DFT results

According to HSE06, PbSi4O9 (space group C2) has a calculated lowest direct band-gap energy E_dir of 4.965 eV.

According to HSE06, Co2ZnSn (space group I4/mmm) has a density of states within about 0.4 eV of the Fermi energy of 0.486 states/eV per atom, a spin polarization near EF of -65.54 % and a maximum spin magnetic moment on a single atom of 1.780 μB.

At the PBEsol+D3(BJ) level, Li2BaTiO4 (space group I-42m) shows a mean atomic volume of 12.6 Å3/atom.

According to GW (G0W0@HSE06), ordered CaSn0.5Ge0.5Se2 (space group P2/m) has a calculated lowest direct band-gap energy E_dir of 1.732 eV.